First-principles data

1. bare ruthenium(0001), reaction Ru(dmbd)(CO)3 → C9H9O3Ru* + H* (by C-H scission; Ru(dmbd)(CO)3 = tricarbonyl(2,3-dimethylbutadiene)ruthenium) at a full inhibitor layer of butylphosphonic acid (bound by BuPO3H2 → PC4H10O3* + ½ H2; 5.7 per nm²), 1.57 nm² cell, gas at 10 Pa: transition-state theory on r²SCAN+rVV10 (remark: not checked against measurements; a structure isn't fully relaxed; a surface atom is drawn up, over an unknown barrier; from a constrained structure, not a true saddle; the reference layer relaxed to a lower form; with estimated vibrations) log10(ν / s⁻¹) of the reaction out of the adsorbed state at 250 °C 11.7, log10 of the surface reaction rate constant relative to the adsorbed state, k in s⁻¹, T = 250 °C -68.6
2. a-HfO2 (6.7 OH/nm²), reaction O-H* + Hf(NMe2)4 → O-Hf(NMe2)3* + HNMe2 (Hf(NMe2)4 = tetrakis(dimethylamido)hafnium) at a full inhibitor layer of acetylacetone (enol) (bound by Hacac + OH* → C5H7O2* + H2O; 3.3 per nm²), 1.19 nm² cell, gas at 10 Pa: transition-state theory on r²SCAN+rVV10 (remark: not checked against measurements; a surface atom is drawn up, over an unknown barrier; from a constrained structure, not a true saddle; one patch of a glass that a learned potential made; the top may be a constrained point on the way into the layer; the true top may be higher; with estimated vibrations) log10(ν / s⁻¹) of the reaction out of the adsorbed state at 250 °C 9.9, log10 of the surface reaction rate constant relative to the adsorbed state, k in s⁻¹, T = 250 °C -11.0